First-principles data

r2SCAN meta-GGA predicts that orthorhombic La₆CoHg₂ (No. 38) has a ratio of the second-largest to the largest principal plasma energy of 0.72, a solar absorptivity of a planar surface of 32 %, a T_vis (daylight, 200 nm thick film) of 0.00 %, a plasmonic figure of merit −ε′/ε″ at 555 nm of 0.57, a reflectivity at 555 nm of 65 % and a polarization-dependent reflectance difference (555 nm) of 4 points.